First-principles data

Crystal; Space group; Method; Remark; Formation energy [eV per atom]
Li₄SbFe₃O₈; C2/m; PBE+U; -; -1.96
La₂ScAlO₆; P6̄m2; r2SCAN; doubtful: it includes the strain energy of another functional's geometry; -3.58